formula; symmetry; case; functional; remark; ω_max(Γ) [cm^-1]
Se3Ti2; R-3c; (0001) biaxial strain, ε = +0.5%; r²SCAN; without LO-TO splitting; 318
Co9Ta2Ti; P-3m1; +3% equibiaxial strain in (0001), other strain components zero; r²SCAN; without LO-TO splitting; 270
scheelite-type GeHfO4; -; -; r²SCAN; without LO-TO splitting; 800
CsFH2Sr; P4/mmm; keeping the CsCaH2F lattice; GGA-PBEsol; without LO-TO splitting; 1317
Ag5Ir2; C2/m; -; PET-OMat-S (machine-learned potential); without LO-TO splitting; 191
MoTa4W5; P4/mmm; -; HSE; without LO-TO splitting; 264
Bi4O4S3; Amm2; -; SevenNet-l3i5 (machine-learned potential); without LO-TO splitting; 469
Ba3CdN2O; P4/mmm; -; GGA-PBEsol; without LO-TO splitting; 559